Simulation summary

[ωB97M-V//ωB97X-D3(BJ)] the gas-phase dissociation W(iPr)Cl5⁺ (rearranged) → WCl5⁺ + iPr (remark: not checked against measurements): ΔE_diss(0 K) = 2.55 eV
[ωB97M-V//ωB97X-D3(BJ)] gas-phase dissociation TiCl4(OMe2)⁻ → TiCl4⁻ + Me2O (remark: not checked against measurements): ΔE_diss(0 K) = 0.27 eV